Calculations on an In atom (bonded to 4 O and 1 H; to 4 O without the defect; 2.17 Å from the defect) at interstitial H (charge -1; as H on metal; nearest metals In at 1.8 Å, Zn at 2.0 Å, In at 2.2 Å, In at 2.7 Å and Zn at 2.8 Å) in amorphous-phase InGaZnO₄ with r2SCAN meta-GGA (remark: not checked against measurements; a learned potential made the glass; usually not the lowest form at this charge; without the cell's charged background, about 0.2 eV higher per unit of positive charge; with the core hole its sign may differ) yield an initial-state chemical shift of the In 1s binding energy from its mean in the defect-free film of 0.32 eV and an In 1s binding energy shift in the initial-state approximation, relative to the same atom without the defect of -0.28 eV.